When ordered Hf0.5Ti1.5GeC3 (No. 156) is calculated with r²SCAN (remark: without LO-TO splitting), the highest zone-center phonon is 766 cm⁻¹.